DFT results

According to r2SCAN meta-GGA, the (010) surface of Mg2ZnTe3 (space group Cc) has an adsorption energy of whole CH4 in r2SCAN of -0.17 eV.
According to r2SCAN meta-GGA, a (100)-oriented Sn2Ni4Sm surface (space group No. 140) has an adsorption energy of whole CH4 in r2SCAN of -0.22 eV.